{"formula": "RbCsMgBrCl₃", "sg": "I4mm, No. 107", "case": "(001)-plane biaxial strain: +3%", "xc": "PET-OMAD-S (machine-learned potential)", "remark": "without LO-TO splitting", "highest Γ-point phonon frequency [cm^-1]": 292}
{"formula": "CaCu₄P₂", "sg": "R-3m, No. 166", "xc": "MACE-MPA-0 (machine-learned potential)", "remark": "without LO-TO splitting", "highest Γ-point phonon frequency [cm^-1]": 270}